Calculated properties

alpha-tin (under 2 GPa) was studied in LDA, where its DOS within ~0.2 eV of EF equals 0.037 states/eV per atom. Rh3Ni in P-6m2 was studied in r2SCAN, where its DOS within ~0.2 eV of EF equals 1.776 states/eV per atom and its average Fermi velocity equals 2.868 10⁵ m/s. ordered Hf0.25Ti0.75C in P4/mmm was studied in BLYP, where its DOS within ~0.2 eV of EF equals 0.155 states/eV per atom. K in Im-3m (+2% uniaxial strain along [110]) was studied in LDA, where its DOS within ~0.2 eV of EF equals 0.663 states/eV per atom, its average Fermi velocity equals 8.680 10⁵ m/s, its ħω_p (directional average) equals 4.696 eV, its direction-averaged resistivity scaling figure of merit (ρ0λ) equals 19.22 10⁻¹⁶ Ω m², its strain energy equals 0.357 meV/atom and its uniaxial stress σ (positive in tension) equals 0.135 GPa. Experiment gives unstrained K (Im-3m) a plasma energy of 3.94 eV (from optical plasma edge, core polarisation neglected). Within optB88-vdW, TiCoCu2 in P4mm (remark: doubtful) is found to have a DOS within ~0.2 eV of EF of 0.625 states/eV per atom. hcp Hf in P63/mmc was studied in PBEsol, where its DOS within ~0.2 eV of EF equals 0.789 states/eV per atom, its ħω_p (directional average) equals 4.235 eV, its unscreened plasma energy in the basal plane equals 4.154 eV, its c-axis Drude plasma frequency equals 4.391 eV, its direction-averaged resistivity scaling figure of merit (ρ0λ) equals 13.60 10⁻¹⁶ Ω m² and its ρ0λ within the basal plane equals 15.06 10⁻¹⁶ Ω m². Ti2ZrC3 in I4/mmm was studied in LDA (VWN), where its DOS within ~0.2 eV of EF equals 0.143 states/eV per atom. phi-AgIn2 in I4/mcm (at 2 GPa) was studied in WC+SOC, where its DOS within ~0.2 eV of EF equals 0.381 states/eV per atom. Within rev-vdW-DF2, L12 LuPd3 is found to have a DOS within ~0.2 eV of EF of 0.620 states/eV per atom and an average Fermi velocity of 3.988 10⁵ m/s. B2 TiRu was studied in PBEsol, where its DOS within ~0.2 eV of EF equals 0.269 states/eV per atom, its average Fermi velocity equals 6.657 10⁵ m/s, its Hill shear modulus equals 117.7 GPa, its Young's modulus (Voigt–Reuss–Hill average) equals 302.5 GPa, its second-order elastic constant C11 equals 451.3 GPa and its second-order elastic constant C12 equals 126.7 GPa. Within optB88-vdW, diplatinum silicide (Pt2Si) in I4/mmm (under 5 GPa) is found to have a DOS within ~0.2 eV of EF of 0.255 states/eV per atom and an average Fermi velocity of 10.39 10⁵ m/s. Within r2SCAN, CsCl-type MgAg is found to have a DOS within ~0.2 eV of EF of 0.266 states/eV per atom, an average Fermi velocity of 13.76 10⁵ m/s, a ħω_p (directional average) of 8.632 eV and a direction-averaged resistivity scaling figure of merit (ρ0λ) of 9.202 10⁻¹⁶ Ω m².